| compound | symmetry | method | computed direct gap Eg^dir [eV] | computed band gap with SOC [eV] | computed minimum vertical band gap in the presence of SOC [eV] |
|---|---|---|---|---|---|
| zirconium palladium antimonide Zr3Pd3Sb4 | #220 | HSE06 | 1.12 | 0.75 | 1.03 |